DFT results

Q: What does DFT-PBE give for Ba3O5Ti (space group I4/mcm) (+0.5% biaxial strain in the (110) plane)?
A: The strain-induced change in total energy is 0.259 meV/atom and the mean in-plane stress σ∥ (positive = tensile) is 0.593 GPa.

Task: estimate the DFT-PBEsol result for T′-La2CuO4 (space group I4/mmm) (+1.5% shear strain between [100] and [001]).
Answer: strain-induced change in total energy 0.465 meV/atom and shear stress σs 0.714 GPa

Task: estimate the PBE+D3(BJ) result for alpha-copper indium selenide (+2% uniaxial strain along [001]).
Answer: strain-induced change in total energy 1.021 meV/atom and stress along the uniaxial loading direction (positive for tension) 0.712 GPa

Task: estimate the optB88-vdW result for hexagonal boron nitride (+3% uniaxial strain along [0001], other dimensions held).
Answer: strain-induced change in total energy 1.163 meV/atom and stress along the uniaxial loading direction (positive for tension) 1.228 GPa

Task: estimate the PET-OMAD-S (machine-learned potential) result for beta′-AgZn (space group Pm-3m) (+2% biaxial strain in the (001) plane, other dimensions held).
Answer: strain-induced change in total energy 7.666 meV/atom and mean in-plane stress σ∥ (positive = tensile) 3.857 GPa

Task: estimate the SevenNet-0 (machine-learned potential) result for Ca3FeN3 (space group P63/m) (+1% biaxial strain in the (0001) plane).
Answer: strain-induced change in total energy 1.184 meV/atom and mean in-plane stress σ∥ (positive = tensile) 1.083 GPa

Task: estimate the MACE-MPA-0 (machine-learned potential) result for CGeSi2 (space group Pmn21) (+1.2% shear strain between [001] and [010]) (remark: doubtful: it relaxed to a cell whose proportions differ from the given one's by over 8%).
Answer: strain-induced change in total energy 0.421 meV/atom and shear stress σs 0.761 GPa

Task: estimate the MEAM (force field) result for Pd4Ni3 (space group R-3m) (+3% biaxial strain in the (0001) plane, other dimensions held).
Answer: strain-induced change in total energy 29.28 meV/atom and mean in-plane stress σ∥ (positive = tensile) 10.63 GPa

Task: estimate the PET-MAD-S 1.6 (machine-learned potential) result for TiMo3CN3 (space group P3m1) (+1.12% shear strain between [1-100] and [0001]).
Answer: strain-induced change in total energy 0.647 meV/atom and shear stress σs 1.901 GPa

Task: estimate the DFT-PBEsol result for RbLiTa2O6 (space group Pmm2) (-1% uniaxial strain along [100]).
Answer: strain-induced change in total energy 1.476 meV/atom and stress along the uniaxial loading direction (positive for tension) -3.510 GPa

Task: estimate the PET-OMat-S (machine-learned potential) result for cubic aluminum monophosphide (-4.5% uniaxial strain along [110], other dimensions held).
Answer: strain-induced change in total energy 21.63 meV/atom and stress along the uniaxial loading direction (positive for tension) -7.536 GPa

Task: estimate the SevenNet-0 (machine-learned potential) result for NaLaTi2O6 (space group I-42m) (+2.4% biaxial strain in the (001) plane).
Answer: strain-induced change in total energy 11.56 meV/atom and mean in-plane stress σ∥ (positive = tensile) 6.479 GPa

Task: estimate the DFT-PBE result for AlGaInN3 (space group P3m1) (+1.5% biaxial strain in the (11-20) plane).
Answer: strain-induced change in total energy 6.122 meV/atom and mean in-plane stress σ∥ (positive = tensile) 6.277 GPa

Task: estimate the PET-OMat-S (machine-learned potential) result for AsLaTe (space group Pnma) (+3.6% biaxial strain in the (001) plane, other dimensions held).
Answer: strain-induced change in total energy 30.70 meV/atom and mean in-plane stress σ∥ (positive = tensile) 4.301 GPa

Q: What does PET-MAD-S 1.6 (machine-learned potential) give for ordered Cd0.75Zn0.25S (space group Pm) (-0.5% biaxial strain in the (001) plane)?
A: The strain-induced change in total energy is 0.387 meV/atom and the mean in-plane stress σ∥ (positive = tensile) is -0.524 GPa.

Q: What does PET-OMat-S (machine-learned potential) give for BrCsI2Sn perovskite (space group P4/mmm) (+2% uniaxial strain along [100])?
A: The strain-induced change in total energy is 1.976 meV/atom and the stress along the uniaxial loading direction (positive for tension) is 0.656 GPa.

Task: estimate the PET-OMAD-S (machine-learned potential) result for ordered Ba1.5Sr0.5ZrNbO6 (space group I4mm) (+1% uniaxial strain along [001]).
Answer: strain-induced change in total energy 1.208 meV/atom and stress along the uniaxial loading direction (positive for tension) 2.750 GPa

Task: estimate the SevenNet-0 (machine-learned potential) result for Nb6Zn7 (space group R-3m) (-4.5% biaxial strain in the (0001) plane, other dimensions held).
Answer: strain-induced change in total energy 71.82 meV/atom and mean in-plane stress σ∥ (positive = tensile) -18.27 GPa

Task: estimate the DFT-PBE result for ordered Cs0.5Rb0.5MgCl3 (space group P-6m2) (-1% biaxial strain in the (0001) plane).
Answer: strain-induced change in total energy 0.843 meV/atom and mean in-plane stress σ∥ (positive = tensile) -0.342 GPa

Q: What does PET-OMat-S (machine-learned potential) give for AlN4Sc2Y (space group I-4m2) (-0.75% biaxial strain in the (001) plane)?
A: The strain-induced change in total energy is 1.566 meV/atom and the mean in-plane stress σ∥ (positive = tensile) is -2.872 GPa.

Q: What does GFN1-xTB (tight binding) give for ordered W0.5Mo0.5SSe (space group P-6m2) (-4.5% biaxial strain in the (0001) plane, other dimensions held)?
A: The strain-induced change in total energy is 49.75 meV/atom and the mean in-plane stress σ∥ (positive = tensile) is -10.68 GPa.

Q: What does DFT (LDA) give for Sc2Ge2Te5 (space group P-3m1) (+3% uniaxial strain along [1-100], other dimensions held) (remark: doubtful: it includes the strain energy of another functional's geometry)?
A: The strain-induced change in total energy is 18.55 meV/atom.

Task: estimate the DFT-PBEsol result for LaO8Ta2Y (space group P2) (+2% biaxial strain in the (010) plane).
Answer: strain-induced change in total energy 9.296 meV/atom and mean in-plane stress σ∥ (positive = tensile) 5.861 GPa

Q: What does GFN1-xTB (tight binding) give for ordered W0.25Mo0.75S2 (space group P-6m2) (-1% biaxial strain in the (0001) plane) (remark: doubtful: it relaxed to a cell whose proportions differ from the given one's by over 8%)?
A: The strain-induced change in total energy is 2.233 meV/atom and the mean in-plane stress σ∥ (positive = tensile) is -2.084 GPa.

Task: estimate the rVV10 result for tetradymite-type Sb2SeTe2 (+2.25% biaxial strain in the (0001) plane).
Answer: strain-induced change in total energy 6.713 meV/atom and mean in-plane stress σ∥ (positive = tensile) 1.466 GPa

Task: estimate the PET-OMat-S (machine-learned potential) result for CrN2Ti (space group P3m1) (-1.5% uniaxial strain along [0001]).
Answer: strain-induced change in total energy 0.010 meV/atom and stress along the uniaxial loading direction (positive for tension) 0.115 GPa

Task: estimate the DFT-PBEsol result for AgCoO2 (space group R-3m) (+1.5% uniaxial strain along [0001]).
Answer: strain-induced change in total energy 2.161 meV/atom and stress along the uniaxial loading direction (positive for tension) 4.251 GPa

Q: What does DFT-PBE give for wurtzite cuprous hydride (-1% biaxial strain in the (10-10) plane)?
A: The strain-induced change in total energy is 0.831 meV/atom and the mean in-plane stress σ∥ (positive = tensile) is -1.700 GPa.

Task: estimate the DFT-PBEsol result for MgZnO2 (space group Pmc21) (-1% uniaxial strain along [100]).
Answer: strain-induced change in total energy 0.462 meV/atom and stress along the uniaxial loading direction (positive for tension) -1.237 GPa

Q: What does SevenNet-l3i5 (machine-learned potential) give for Ag2Cu3 (space group R-3m) (+3.38% shear strain between [1-100] and [0001])?
A: The strain-induced change in total energy is 1.268 meV/atom and the shear stress σs is 0.809 GPa.

Q: What does DFT-r2SCAN give for CuMgO2 (space group P-6m2) (+1% biaxial strain in the (0001) plane) (remark: doubtful: the k-mesh, or the interpolation on it, may be too coarse)?
A: The strain-induced change in total energy is 1.276 meV/atom.

Q: What does MACE-MPA-0 (machine-learned potential) give for ordered Ba0.5Sr0.5ZrO3 (space group Amm2) (-0.75% uniaxial strain along [010])?
A: The strain-induced change in total energy is 0.540 meV/atom and the stress along the uniaxial loading direction (positive for tension) is -1.528 GPa.